Simulation summary

1. Ir in Fm-3m, free-standing (110) slab, 1.09 nm thick,, slab of 8 atomic layers, ordered F adlayer (9.5 atoms/nm²) on the top surface, 300 K, transport along [1-10]: RPBE on rescaled r2SCAN geometries (remark: not checked against measurements; functionals differ widely on its moments) ballistic conductance per unit width for a Fermi level shift of -0.2 eV 17.4 G₀/nm, ballistic conductance per unit width for a Fermi level shift of -0.1 eV 17.1 G₀/nm, ballistic conductance per unit width for a Fermi level shift of +0.1 eV 18.8 G₀/nm, ballistic conductance per unit width for a Fermi level shift of +0.2 eV 19.7 G₀/nm